Simulation summary

formula; symmetry; method; result
Li2NpBr6; P-31c; r2SCAN+rVV10; sizes of spin moments (with spin-orbit coupling, Np) 2.82 μB
Cs2PbNiBr6; Fm-3m; r2SCAN+U+rVV10; sizes of spin moments (with spin-orbit coupling, Ni) 1.60 μB
La3NiPt8; Cm; r²SCAN; sizes of spin moments (with spin-orbit coupling, Ni) 0.89 μB
Ta3Mo(PO4)6; R3; r2SCAN+U; "sizes of spin moments (with spin-orbit coupling, Mo) 1.76 μB; net spin moment (with spin-orbit coupling) 3.00 μB per formula unit"
Mn2PdAu; Pmmm; r²SCAN; sizes of spin moments (with spin-orbit coupling, Mn) 4.14 μB
Ta2Fe3Al; P63/mmc; r²SCAN; "sizes of spin moments (with spin-orbit coupling, Ta) 0.21 μB; sizes of spin moments (with spin-orbit coupling, Fe) 2.17 μB"
RhVTe4; P2/m; r2SCAN+rVV10; sizes of spin moments (with spin-orbit coupling, V) 1.75 μB
MnRhPtZn; F-43m; r²SCAN; sizes of spin moments (with spin-orbit coupling, Mn) 3.92 μB
RbAgPuSe2S; P21/m; r2SCAN+rVV10; sizes of spin moments (with spin-orbit coupling, Pu) 3.95 μB
LiSrEuTeO6; Pc; r²SCAN; "sizes of spin moments (with spin-orbit coupling, Eu) 5.97 μB; net spin moment (with spin-orbit coupling) 5.97 μB per formula unit"
Rb3La3PaSe8; R-3m; r2SCAN+rVV10; sizes of spin moments (with spin-orbit coupling, Pa) 0.88 μB
AgNiAuO4; Imma; r2SCAN+U; "sizes of spin moments (with spin-orbit coupling, Ni) 1.62 μB; net spin moment (with spin-orbit coupling) 1.71 μB per formula unit"